Calculated properties

Q: What does r2SCAN give for Cr_Si at the Si core of the 90° Shockley partial dislocation in carborundum in No. 216 (Burgers vector 1/6⟨112⟩, line along ⟨110⟩, glide plane (111), core structure: glide set, with the double-period reconstruction, one defect per 12.3 Å of line) (remark: not checked against measurements)?
A: The ε(+1/0) − E$_{VBM}$,bulk at the core is 1.21 eV, the ε(0/-1) − E$_{VBM}$,bulk at the core is 1.54 eV and the +1/0 charge-state transition energy in the bulk crystal, away from the dislocation, referenced to the bulk valence band edge is 0.07 eV.

Q: What does RPBE give for a Re adatom on Pt(111) (remark: the same calculation in r2SCAN+rVV10 missed its lab check on barriers)?
A: The activation energy for adatom hopping along the easiest direction is 0.498 eV and the adatom–substrate atom exchange barrier is 0.701 eV.

Q: What does r2SCAN-D4//ωB97X-D3(BJ) give for the gas-phase ion-pair formation e⁻ + CuF(hfac) → Cu(hfac)⁺ + F⁻ + e⁻ (hfac: hexafluoroacetylacetonato) (remark: not checked against measurements)?
A: The 0 K thermochemical limit for the reaction is 9.16 eV.

Q: What does RPBE//rev-vdW-DF2 give for the reaction Ti(N(CH3)2)3(Cp)* → Ti(N(CH3)2)2(Cp)* + N(CH3)2* on Si-terminated TiSi(210) (axes b < c < a)?
A: The TS energy vs. gas-phase reactant is 1.41 eV.

Q: What does r2SCAN+rVV10 give for OH adsorbed on hydroxylated wurtzite ZnO(0001), with 5.6 bridging OH per nm² (coverage 0.92 per nm², intact) (remark: the program warned about an electronic state; a self-trapped state could be lower; the gap nearly closes, so it's sensitive to the cell and method; the slab has an unscreened polarization field; a bond of the surface opens)?
A: The E$_{ads}$,nl (nonlocal dispersion part of the adsorption energy) is -0.12 eV and the change in zero-point energy upon adsorption is 0.12 eV.

Q: What does LAK on r2SCAN geometries give for an O atom (bonded to 2 In and 2 Ga; 3.89 Å from the defect) at interstitial H (charge -1; as H on metal; nearest metals In at 1.9 Å, In at 2.0 Å, Ga at 3.2 Å, Ga at 3.2 Å and In at 3.5 Å) in indium gallium oxide (amorphous, 1 In per 2 Ga) (remark: such values missed their lab check; a learned potential made the glass; usually not the lowest form at this charge; includes a lasting rearrangement of the glass)?
A: The ¹⁷O quadrupolar coupling constant C_Q is -2.74 MHz.

Q: What does HSE06 give for a W$_\text{Hf}$-V$_\text{O}$ pair in monoclinic hafnium(IV) oxide (O site with 3 Hf ligands, mean bond length 2.08 Å, net spin moment 1 μB when the charge is +3 and 2 μB when it is +2) (remark: the spin is unsure; the pair isn't bound at some charges; the host also self-traps holes; such energies were too low in their lab check)?
A: The vertical optical emission energy, defect to valence band, charge +2 before capture is 1.85 eV and the E$_{abs}$ for hole photoemission to the valence band from q = +3 (vertical) is 3.95 eV.

Task: estimate the RPBE result for Ti diffusion along the coincidence interface of Cu(111) with N-terminated WC-type TaN(0001) (matched at 4:3 surface cells, rotated by 30°, TaN strained by -0.6% and -0.6%) (remark: the same calculation in r2SCAN missed its lab check; an idealized interface; may depend on the cell's width).
Answer: E$_{segr}$ vs the solute in its ground-state site in bulk Cu (<0 = bound) -3.11 eV

Q: What does r2SCAN+rVV10 on rev-vdW-DF2 geometries give for an ordered monolayer of the carboxylic acid C13H10O2 (R-COOH → RCOO* + ½ H2, R = biphenyl-4-yl) on bare NiAl(110) surface (4.33 molecules/nm², 2 per cell) (remark: not checked against measurements)?
A: The monolayer formation energy per molecule from the uncoated substrate and the vapor (negative values favorable) is -2.26 eV and the work function Φ of the uncoated substrate is 4.86 eV.

Q: What does HSE06 on r2SCAN geometries give for an O atom (bonded to 3 Zn; 2.68 Å from the defect) at interstitial H (charge -1; as H on metal; nearest metals Zn at 1.7 Å, Ga at 1.8 Å, Zn at 2.2 Å, Zn at 3.0 Å and Zn at 3.1 Å) in gallium zinc oxide (amorphous, 1 Ga per 5 Zn) (remark: such values missed their lab check; a learned potential made the glass; usually not the lowest form at this charge)?
A: The ¹⁷O quadrupolar coupling constant C_Q is 5.90 MHz.

Task: estimate the r2SCAN+rVV10 result for the band of the C-H stretch of CH bonded to two C and two Ru (one mode per cell) at the reacting site after the step RuCp2 → C10H9Ru* + H* (RuCp2 dissociates at a C-H bond of a ring) on Ru(0001), with a quarter layer of O in hcp hollows (2×2) (1.0 nm² cell) (remark: the product may have lower forms).
Answer: d$_{avg}$ of the bonds involved in the stretching mode 1.092 angstrom and bond-parallel Cartesian force constant k$_∥$ between the two bonded atoms 30.3 eV/Å²

Q: What does transition-state theory with Eckart tunneling on ωB97M-V//ωB97X-D3(BJ) give for the gas-phase reaction Rh(hfac)(CO)$_2$ + Al(CH$_3$)$_2$Cl → RhCl(CO)$_2$ + Al(hfac)(CH$_3$)$_2$ (hfac: hexafluoroacetylacetonate) (remark: not checked against measurements; overstated, as the saddle lies below the reactants)?
A: The log10(k$_∞$/cm³ molecule⁻¹ s⁻¹) at 100 °C is -10.0, the log10(k$_∞$/cm³ molecule⁻¹ s⁻¹) at 200 °C is -10.9, the log10(k$_∞$/cm³ molecule⁻¹ s⁻¹) at 300 °C is -11.7 and the log10(k$_∞$/cm³ molecule⁻¹ s⁻¹) at 400 °C is -12.3.

Q: What does TASK give for an extra carbon atom in an interstitial position near the SiO$_2$/SiC(11-20) boundary (4H polytype) (4.6 Å from interface 2 in the amorphous SiO$_2$ layer, with 1 O and 1 Si nearest neighbors at charge +2 versus 1 O and 2 Si at charge -2) (remark: one site in one model; one charge is only metastable; includes a wider rearrangement of the stack; not converged with the cell's size; the same calculation in HSE06 missed its lab check)?
A: The E(0/-1) − E$_V$ in terms of the 4H-SiC valence band edge is 3.08 eV.

Q: What does binary-encounter-Bethe (BEB) theory on G0W0 levels//ωB97X-D3(BJ) give for gaseous SeO2Br2 (name: dibromodioxoselenium) (remark: not checked against measurements)?
A: The electron-impact TICS at 12 eV is 0.0774 Å², the electron-impact TICS at 15 eV is 1.72 Å², the electron-impact TICS at 20 eV is 4.82 Å², the electron-impact TICS at 30 eV is 9.19 Å², the electron-impact TICS at 50 eV is 12.9 Å² and the electron-impact TICS at 70 eV is 13.8 Å².

Task: estimate the r2SCAN result for cleavage fracture on (111) planes in indium monophosphide in No. 216 (split across an interplanar gap of 2.56 Å, exposing indium on one face and phosphorus on the opposite face) (remark: not checked against measurements).
Answer: σ$_{max}$ of the rigid traction–separation curve 15.7 GPa and displacement jump at peak traction 0.6 angstrom

Q: What does HSE06-D3(BJ)//r2SCAN+rVV10 give for the etch step HCl(g) → Cl (on 1 Al) + H (on 1 O), with the surface's O-Al and O-Al parted (HCl splitting its H-Cl bond, starting over Al and O) on a-Al$_2$O$_3$ (7.2 F/nm²) (in-plane cell area of 1.11 nm²) (remark: not checked against measurements; a lower path may exist; a surface atom is also pulled from its site; one patch of a glass that a learned potential made; the surface is metastable, as it has a lower form)?
A: The intrinsic activation barrier (referenced to the adsorbed reactants) is 0.45 eV, the saddle-point energy relative to the separated-reactant asymptote is -0.23 eV and the backward barrier is 0.91 eV.